HSE06 gives a La dopant on an Y site (next to 2 Au and 4 Se) in Y5AuSe4 (yttrium gold selenide) in No. 87 (1 out of 20) an energy of substitution of -0.08 eV. SevenNet-l3i5 (machine-learned potential) gives a Pt dopant on a Ni site in marcasite-type NiSe2 in No. 58 (1 out of 8) an energy of substitution of 0.03 eV. SevenNet-l3i5 (machine-learned potential) gives a Cl dopant on a Te site (site 2 of 3) in HgZn5Se3Te3 in No. 8 (1 out of 9) an energy of substitution of -0.54 eV. SevenNet-l3i5 (machine-learned potential) gives a Bi dopant on a Sb site in Hf10VSnSb4 (hafnium vanadium tin antimonide) in No. 5 (1 out of 8) an energy of substitution of 1.07 eV. PBEsol predicts that Lu substituting for Y (14-fold site) in Y6PdIn2 in P-62m (1 in 18) has an energy of substitution of 0.02 eV. r2SCAN+D3(BJ) predicts that an As dopant on a Se site (site 1 of 5) in HfSSe in No. 1 (1 out of 10) has an energy of substitution of 2.38 eV. r2SCAN predicts that a Be dopant on an Al site (site 4 of 5) in ordered Ga0.375Al0.625P0.25As0.75 in No. 160 (1 out of 15) has an energy of substitution of 1.39 eV. r2SCAN+SOC predicts that an In dopant on a Ge site (next to 1 Ge and 3 Si) in ordered Ge1.5Si3.5C in No. 156 (1 out of 12) (remark: doubtful: it includes the strain energy of another functional's geometry) has an energy of substitution of 1.47 eV. r2SCAN+rVV10 gives a Mn dopant on a Ru site in ordered RuCl2.5I0.5 in No. 38 (1 out of 8) an energy of substitution of -2.24 eV. PBEsol predicts that Zr substituting for W in WTi2VC4 in R-3m (1 in 4) has an energy of substitution of -1.29 eV. LDA predicts that a Cd dopant on an In site in Mg7In2Ga2 intermetallic in No. 12 (1 out of 6) (remark: doubtful: it includes the strain energy of another functional's geometry) has an energy of substitution of 0.03 eV. HSE06 predicts that a Te dopant on an As site (site 1 of 3) in In2Ga4As5Sb in No. 5 (1 out of 10) (remark: doubtful: it includes the strain energy of another functional's geometry) has an energy of substitution of 0.88 eV.